{"formula": "trigonal Al3P2As (11-20)", "sg": "P3m1", "case": "3.9 Å thick", "xc": "HSE06@PBE", "calculated energy band gap [eV]": 2.90}
{"formula": "orthorhombic RuC2 (100)", "sg": "Pmmn", "case": "3.8 Å thick", "xc": "PBEsol", "density of states within about 0.2 eV of the Fermi energy [states/eV per atom]": 0.868}
{"formula": "PdNiSi2", "sg": "Pmc21", "case": "(010) surface, 17.8 Å film", "xc": "AM05", "remark": "doubtful: it includes the strain energy of another functional's geometry", "surface energy [J/m²]": 2.05}
{"formula": "trigonal GaAlN2", "sg": "P3m1", "case": "substitutional germanium impurity at the aluminum site (Ge_Al) (site 2 of 2), 1 out of 8", "xc": "RPBE+D3", "calculated largest energy gap near the Fermi level [eV]": 2.437, "calculated HOMO-LUMO energy gap ΔEHL [eV]": 0.000}
{"formula": "Li6SbAs", "sg": "Amm2", "xc": "AM05", "direction-averaged hole mass mh (harmonic mean) [m_e]": 0.445, "mixing energy relative to Li3Sb and Li3As in the P63/mmc structure [meV/atom]": 10.30}
{"formula": "GeS", "case": "2D sheet", "xc": "HSE06", "E_vac − E_VBM [eV]": 4.81}
{"formula": "cubic InP (110)", "sg": "F-43m", "case": "8.4 Å thick", "xc": "HSE06@PBE", "calculated lowest direct band-gap energy E_dir [eV]": 1.792, "measured": "bulk InP (cubic (-43m), F-43m): band gap 1.35 eV"}
{"formula": "rhombohedral NaLiNb2O6", "sg": "R3", "case": "substitutional lead impurity at the lithium site (Pb_Li), 1 out of 4", "xc": "PBE", "remark": "doubtful", "substitution energy E_sub [eV]": 3.15}
{"formula": "trigonal TaPtSe4", "sg": "P-3m1", "case": "substitutional iron impurity at the platinum site (Fe_Pt), 1 out of 4", "xc": "rev-vdW-DF2", "density of states within about 0.4 eV of the Fermi energy [states/eV per atom]": 0.492, "spin polarization ratio near the Fermi energy [%]": -19.82, "total spin magnetic moment of the cell [μB]": 1.538, "largest local magnetic moment (spin contribution) [μB]": 1.413}
{"formula": "6H-CdI2", "sg": "P-3m1", "case": "sheet, 4 layers", "xc": "r2SCAN+D3(BJ)", "electron affinity χ [eV]": 3.94}
{"formula": "cubic CoAl", "sg": "P213", "case": "substitutional silicon impurity at the aluminum site (Si_Al), 6.25% Si-doped", "xc": "PBEsol", "density of states within about 0.4 eV of the Fermi energy [states/eV per atom]": 0.882}
{"formula": "tetragonal TiNbCuAl5", "sg": "P4/mmm", "case": "substitutional hafnium impurity at the niobium site (Hf_Nb), 1 out of 4", "xc": "r2SCAN", "density of states within about 0.4 eV of the Fermi energy [states/eV per atom]": 0.640}
{"formula": "dolomite-type BaB2TiO6", "sg": "R-3", "case": "substitutional vanadium impurity at the titanium site, 1 out of 4", "xc": "PBEsol", "cell parameter a [angstrom]": 5.038, "c-axis length [angstrom]": 16.26, "average nearest-neighbor distance at the 6-coordinate dopant site [angstrom]": 1.919, "change in average atomic volume [%]": -0.568}
{"formula": "sulvanite-type Cu3TaS4", "xc": "PBEsol", "V/N [Å³/atom]": 20.1}
{"formula": "SrMgSe2", "sg": "P4/mmm", "xc": "PET-OMAD-S (machine-learned potential)", "V/N [Å³/atom]": 25.7}
{"formula": "monoclinic W2Mo2Se7Te", "sg": "Pm", "xc": "LDA", "direction-averaged hole mass mh (harmonic mean) [m_e]": 0.929}
{"formula": "half-Heusler AuMnSn", "case": "neutral vacancy on the tin sublattice (V_Sn), 24 atoms per supercell", "xc": "PBE", "average outward displacement of the defect's nearest neighbors [angstrom]": -0.024, "largest host-atom relaxation distance [angstrom]": 0.024}
{"formula": "orthorhombic IrNiGeSi", "sg": "Pmn21", "xc": "PET-OMat-S (machine-learned potential)", "arithmetic mean of the Voigt and Reuss shear moduli [GPa]": 71.14, "polycrystalline Young's modulus (Hill) [GPa]": 186.6, "Poisson's ratio (Voigt–Reuss–Hill average)": 0.311, "longitudinal sound speed in the polycrystalline material [km s⁻¹]": 5.039, "polycrystalline transverse sound velocity [km s⁻¹]": 2.637, "ΘD (elastic) [K]": 362.1}
{"formula": "rhombohedral Al2PAs (11-20)", "sg": "R3m", "case": "7.9 Å thick", "xc": "HSE06@PBE", "calculated energy band gap [eV]": 1.91}
{"formula": "In5AlN2Sb4", "sg": "Pm", "case": "neutral N vacancy (site 1 of 2), 24-atom cell, from the pure elements", "xc": "MACE-MPA-0 (machine-learned potential)", "defect formation enthalpy ΔHf [eV]": -0.10}
{"formula": "monoclinic Al4N3F3 (100)", "sg": "C2", "case": "16.4 Å thick", "xc": "PBE", "surface energy [J/m²]": 1.68}
{"formula": "CdI2-type CoO2", "case": "2D sheet, N = 2 layers", "xc": "rev-vdW-DF2", "net magnetic moment μ [μ_B/atom]": 0.28}
{"formula": "C15 ZrV2", "sg": "Fd-3m", "case": "Sc substituting for Zr, 1 in 8", "xc": "vdW-DF-C09", "remark": "doubtful: it includes the strain energy of another functional's geometry", "substitution energy E_sub [eV]": 0.85}
{"formula": "In2BrCl", "case": "2D sheet", "xc": "PBEsol", "remark": "doubtful", "E_vac − E_VBM [eV]": 4.81}